compound & symmetry & system & functional & remark & result \\
\hline
WTa$_2$Zr$_2$C$_5$ & No. 12 & neutral H$_{\mathrm{i}}$, supercell of 30 atoms & HSE12s & - & average DOS within approximately ±0.4 eV of the Fermi level 0.237 states/eV per atom \\
VHf2TaC4 & R-3m & Ti substituting for Hf, 1 in 8 & HSE12 & - & average DOS within approximately ±0.4 eV of the Fermi level 0.238 states/eV per atom \\
Ca2Pd9Bi & P4/mmm & - & HSE06 & - & average DOS within approximately ±0.4 eV of the Fermi level 0.346 states/eV per atom \\
Fe$_3$CrSb$_4$ & No. 164 & Bi$_{\mathrm{Sb}}$ (next to 3 Cr and 3 Fe), 1 of 16 replaced & r2SCAN+rVV10 & doubtful: the run may have ended in a false, metastable or unconverged electronic or spin state & average DOS within approximately ±0.4 eV of the Fermi level 0.721 states/eV per atom; spin polarisation in the vicinity of the Fermi level -32.24 %; total magnetic moment per cell 42.48 μB; max. atomic spin moment m$_s$ 3.439 μB \\
Ni$_3$TiSi$_4$ & No. 6 & - & r2SCAN & - & average DOS within approximately ±0.4 eV of the Fermi level 0.498 states/eV per atom \\
CaRhZn & C2/m & neutral Ca vacancy, 36-atom cell & vdW-DF-cx & - & average DOS within approximately ±0.4 eV of the Fermi level 0.553 states/eV per atom \\
Mg2Ir5AlB2 & P4/mbm & - & PBEsol & - & average DOS within approximately ±0.4 eV of the Fermi level 0.308 states/eV per atom \\
VPdS2 & P-6m2 & neutral S vacancy, 36-atom cell & HSE06 & - & average DOS within approximately ±0.4 eV of the Fermi level 0.388 states/eV per atom \\
IrMgP & No. 62 & - & vdW-DF-cx & - & average DOS within approximately ±0.4 eV of the Fermi level 0.326 states/eV per atom \\
ordered Mg$_2$Hf$_{0.25}$Zr$_{0.75}$Pb & No. 139 & - & LDA & - & average DOS within approximately ±0.4 eV of the Fermi level 0.510 states/eV per atom \\
PdCo3SiGe3 & Cm & In substituting for Pd, 1 in 4 & PBEsol & - & average DOS within approximately ±0.4 eV of the Fermi level 0.561 states/eV per atom \\
Cr$_2$MoZrC$_2$ & No. 99 & - & HSE06 & - & average DOS within approximately ±0.4 eV of the Fermi level 0.446 states/eV per atom \\